PBE run on TiSeTe, I substitutional on Te (I_Te) in a sheet, 1 in 12 finished: calculated E_gap (HOMO-LUMO) = 0.000 eV
rev-vdW-DF2 run on Mo2SeTe3 (P3m1), As substituting for Se, 1 in 4 finished: calculated E_gap (HOMO-LUMO) = 0.000 eV
revPBE run on FeSi-type RuSi (P213, cubic), Al substitutional on Ru (Al_Ru), 6.25% Al finished: calculated E_gap (HOMO-LUMO) = 0.000 eV
PBEsol run on Pb3SnS4 (P4/mmm), neutral S-on-Sn antisite, 32-atom cell (remark: doubtful: the moment doesn't fit the electron count, so bands are partly filled on this k-mesh) finished: calculated E_gap (HOMO-LUMO) = 0.000 eV
PBEsol run on CdHgSSe (P3m1) finished: calculated E_gap (HOMO-LUMO) = 0.000 eV
PBE0@PBE run on ordered Sn0.5Si0.5O2 (P2, monoclinic), N substitutional on O (N_O) (site 2 of 6), 8.33% N finished: calculated E_gap (HOMO-LUMO) = 2.767 eV, total spin magnetic moment of the cell = 1 Bohr magnetons, largest on-site spin moment = 0.277 Bohr magnetons
LDA run on zincblende InAs (F-43m, cubic) finished: calculated E_gap (HOMO-LUMO) = 0.000 eV
HSE06 run on InGaPSb (P3m1, trigonal) (remark: doubtful: the step to a band edge, which was taken from another method's bands, may not hold here) finished: calculated E_gap (HOMO-LUMO) = 0.000 eV
PBEsol run on ε-FeSi finished: calculated E_gap (HOMO-LUMO) = 0.132 eV
AM05 run on RuPtGeSi (P21, monoclinic) finished: calculated E_gap (HOMO-LUMO) = 0.000 eV
B3LYP+D3(BJ)-ATM run on Ta2O5 (tantalum oxide) (Cmmm, orthorhombic), N substitutional on O (N_O) (site 3 of 3), under +0.8% of biaxial strain in the (001) plane, 5% N finished: calculated E_gap (HOMO-LUMO) = 2.998 eV, total spin magnetic moment of the cell = 1 Bohr magnetons, largest on-site spin moment = 0.585 Bohr magnetons
PW91 run on TiCoSb (titanium cobalt antimonide) (R3m, rhombohedral), neutral Co-on-Sb antisite defect (Co_Sb), under -2% of biaxial strain in the (111) plane (on the ordered crystal's own axes), 24-atom cell (remark: doubtful: the moment doesn't fit the electron count, so bands are partly filled on this k-mesh) finished: calculated E_gap (HOMO-LUMO) = 0.000 eV
PBE+D3(BJ) run on GaAlAsSb (P3m1, trigonal), neutral Ga-on-Al antisite defect (Ga_Al), 36-atom cell finished: calculated E_gap (HOMO-LUMO) = 0.172 eV
PBE+D3 run on chalcopyrite ZnGeAs2 (I-42d, tetragonal), Cd substitutional on Zn (Cd_Zn), 1 in 8 finished: calculated E_gap (HOMO-LUMO) = 0.081 eV
PBE run on WMoS2Te2 (P3m1, trigonal), Bi substitutional on W (Bi_W), 1 in 4 finished: calculated E_gap (HOMO-LUMO) = 0.000 eV
AM05 run on RuCuAl (F-43m), Ga substituting for Al, 1 in 8 finished: calculated E_gap (HOMO-LUMO) = 0.000 eV
PBEsol run on InSb (indium antimonide) (P3m1, trigonal) finished: calculated E_gap (HOMO-LUMO) = 0.000 eV
HSE06 run on Mg4TeO7 (F-43m, cubic), Al substitutional on Mg (Al_Mg), 1 in 8 finished: calculated E_gap (HOMO-LUMO) = 0.000 eV
GFN1-xTB (tight binding) run on Ge3Si7 (Cm), neutral Ge interstitial, 30-atom cell finished: calculated E_gap (HOMO-LUMO) = 0.027 eV
LDA run on In2Ga3Sb5 (Imm2), Ge substituting for Sb (next to 4 Ga), 10% Ge finished: calculated E_gap (HOMO-LUMO) = 0.000 eV
WC run on ordered Sn0.25Si0.75 (R3, rhombohedral), neutral vacancy on the Sn sublattice (V_Sn) (site 3 of 3), 24-atom cell finished: calculated E_gap (HOMO-LUMO) = 0.000 eV
RPBE run on KHgAs (potassium mercury arsenide) (P63/mmc, hexagonal), Al substitutional on Hg (Al_Hg), 1 in 8 finished: calculated E_gap (HOMO-LUMO) = 0.000 eV
PBE run on ZnGeN2 (P3m1), O substituting for N (next to 1 Ge and 3 Zn), 1 in 18 finished: calculated E_gap (HOMO-LUMO) = 0.000 eV
RPBE run on ordered InP0.5As0.5 (P-4m2, tetragonal), neutral In-on-As antisite defect (In_As), 32-atom cell finished: calculated E_gap (HOMO-LUMO) = 0.000 eV